With hybrid DFT (HSE06), we obtain for Ca on Hf's site next to N on O's site in monoclinic HfO2 [P21/c] (remark: shallow levels aren't counted) a most negative stable charge state of -3 e.